DFT results

With rev-vdW-DF2, we obtain for Al(acac)(CH3)2 on the Ru(10-15) surface (acac: acetylacetonate) (remark: some starts fell apart, so it may be short-lived) an intra-adsorbate Al–O bond length of 1.96 Å.
With rev-vdW-DF2, we obtain for Al(N(CH3)2)(CH3O) adsorbed at the (110) face of Al3Ta with Al termination an intra-adsorbate Al–O bond length of 1.83 Å and an intra-adsorbate C–O bond length of 1.44 Å.
With rev-vdW-DF2, we obtain for Al(acac)(CH3)2 on the Mo(321) surface (acac: acetylacetonate) (remark: some starts fell apart, so it may be short-lived) an intra-adsorbate Al–O bond length of 2.01 Å.